Calculated properties

| crystal | space group | system | method | remark | result |
|---|---|---|---|---|---|
| amorphous form of InGaZnO4 | - | O atom (bonded to 1 In and 2 Ga; 2.64 Å from the defect) at interstitial H (charge -1; as H on metal; nearest metals Zn at 1.6 Å, Zn at 1.7 Å, Ga at 2.5 Å, Ga at 2.8 Å and In at 3.5 Å) | LAK on r2SCAN geometries | such values missed their lab check; a learned potential made the glass; usually not the lowest form at this charge; includes a lasting rearrangement of the glass | ¹⁷O NMR quadrupolar coupling parameter C_Q 5.33 MHz |
| zinc-blende SiGe | F-43m | Pd on Si's site, an ordered alloy, net spin 0 μB at charge 0 and 1 μB at charge -1 | DFT-HSE06 | the same atoms are lower as another defect; the spin is unsure | (0/-) defect level above the top of the valence band 0.72 eV; (0/-) defect level below the bottom of the conduction band 0.37 eV |